According to GGA-PBEsol, Zr6PdSb (Pm-3) has a minimum optical phonon frequency ω_min at the Γ point (imaginary modes negative) of 105.9 1/cm, a total EPC strength λ of 0.263 and a mean free path of electrons at 300 K of 4.478 nm.
At the PET-OMat-S (machine-learned potential) level, WHfNbO6 (P312, no. 149) (cell parameters taken from WHfTiO6) shows a minimum optical phonon frequency ω_min at the Γ point (imaginary modes negative) of 39.47 1/cm.
According to HSE, Sr2NiAgSi6 (Amm2, no. 38) has a bulk modulus of 83 GPa.
According to r²SCAN+D3(BJ), Ti3S3SeTe2 (P31m, no. 157) has a formation energy of -1.30 eV atom⁻¹.
At the LDA level, Pb3Sn3Se2Te4 (C2/m) shows a V/N of 29.6 Å^3/atom.
According to r²SCAN+SOC, Ta4ZrVN6 (P-6, no. 174) has a calculated band gap E_g of 0.00 eV.
At the r²SCAN level, MgGa2SiO6 (I4/m, no. 87) (remark: doubtful) shows a mean electronic dielectric constant ε_∞ of 4.864 and a static refractive index n(0) averaged over directions of 2.205.
At the HSE level, CdZn5Te6 (P-4m2, no. 115) shows a calculated band gap E_g of 2.07 eV.
According to HSE06+D3(BJ), BiRhI6 (C2, no. 5) has a calculated band gap E_g of 1.79 eV.
At the HSE level, HfAgGa (P-6m2, no. 187) shows a formation energy of -0.26 eV atom⁻¹.
At the PET-OMAD-S (machine-learned potential) level, Cd6ZnS2Se5 (R3m, no. 160) shows a polycrystalline shear modulus in the Voigt-Reuss-Hill approximation of 16.16 GPa, a Hill Young's modulus E_H of 44.12 GPa, a second-order elastic constant C11 of 80.02 GPa, a second-order elastic constant C12 of 42.87 GPa, a second-order elastic constant C13 of 38.74 GPa and a second-order elastic constant C33 of 89.49 GPa.
According to GGA-PBEsol, InSeO3F (P2_1/m, no. 11) has a conduction-band effective mass of 0.59 m0.
When PbTe (Fm-3m) is measured, the electronic permittivity is 33.4 (cubic, 300 K) and the refractive index is 5.73 (long-wavelength limit, n infinity). At the GGA-PBEsol level, B1 PbTe (remark: doubtful) shows a mean electronic dielectric constant ε_∞ of 29.96 and a static refractive index n(0) averaged over directions of 5.473.
According to rVV10, Sb2Sc2Se3STe2 (Cm, no. 8) has a conduction-band effective mass of 0.60 m0.
At the PBEsol+DMFT level, Ti2Hf3WC3 (P3m1, no. 156) shows a largest long-lived d-shell local moment in the paramagnetic state of 0.109 μ_B, a largest instantaneous d-shell moment m_inst of 1.569 μ_B and a quasi-particle mass in units of the bare band mass of 1.058.
At the HISS level, TiMo7 (P4/mmm, no. 123) ((001)-plane biaxial strain: -3%) (remark: doubtful: the k-mesh, or the interpolation on it, may be too coarse) shows an electronic density of states near the Fermi level (within about 0.2 eV) of 0.455 states/eV per atom.
According to vdW-DF, ZrSSe (P3m1, no. 156) ((0001) plane strained biaxially by +3%, remaining dimensions unchanged) has a calculated minimum direct band gap of 1.319 eV.
According to r²SCAN, ZrSn2S5Se (Cm, no. 8) has a conduction-band effective mass of 0.87 m0.
At the PET-MAD-S 1.6 (machine-learned potential) level, Pd9AlIn2 (Immm, no. 71) ((001)-plane biaxial strain: +1.6%) shows a minimum optical phonon frequency ω_min at the Γ point (imaginary modes negative) of 61.90 1/cm.
At the HSE level, YNi4In (F-43m, no. 216) shows an electronic density of states near the Fermi level (within about 0.2 eV) of 0.494 states/eV per atom.
According to HSE, ZrTe (P4/nmm, no. 129) (remark: without LO-TO splitting) has a highest Γ-point phonon frequency of 201 1/cm.
According to vdW-DF3-opt2, Hf3S3SeTe2 (P31m) has a V/N of 25.2 Å^3/atom.
At the HSE level, TiPd7 (I4/mmm, no. 139) ((100)-plane biaxial strain: +1.2%) shows a V/N of 15.0 Å^3/atom.
At the mBEEF level, Ag2AuCoO4 (Pm) (on the lattice of Na2AuCoO4) shows a magnetic moment per atom of 0.00 μB per atom.
At the HSE level, Zn2SSe (P-4m2, no. 115) shows a V/N of 21.5 Å^3/atom.
According to GGA-PBEsol, HfTiNbN3 (I4mm) has a V/N of 10.5 Å^3/atom.
According to PET-OMat-S (machine-learned potential), BaSrPdAg (F-43m, no. 216) has a bulk modulus of 32 GPa.
At the HISS+SOC level, Pb3CdTe4 (Pmmm, no. 47) ((001)-plane biaxial strain: -2%) shows an average in-plane stress (tensile positive) of -1.895 GPa.
At the vdW-DF-cx level, RhNiZn2 (P4/mmm, no. 123) shows an electronic density of states near the Fermi level (within about 0.2 eV) of 0.349 states/eV per atom and a ⟨v_F⟩ of 5.046 10⁵ m/s.
According to EAM (force field), CoCu2 (P-62m, no. 189) has a polycrystalline shear modulus in the Voigt-Reuss-Hill approximation of 37.66 GPa, a Hill Young's modulus E_H of 103.0 GPa, a second-order elastic constant C11 of 197.7 GPa, a second-order elastic constant C12 of 98.61 GPa, a second-order elastic constant C13 of 77.47 GPa and a second-order elastic constant C33 of 260.7 GPa.
According to GGA-PBEsol, KY2FeO6 (R-3, no. 148) has a ρ_calc of 4.449 g/cc, a mean nearest-neighbour distance of 2.004 Å, a length of lattice vector a of 5.886 Å, a unit cell dimension c of 13.76 Å and a mean bond length between the Y site and its 6 nearest neighbours of 2.263 Å.
According to r²SCAN, Ga2Al3N3P2 (R3m, no. 160) (remark: without LO-TO splitting) has a highest Γ-point phonon frequency of 734 1/cm.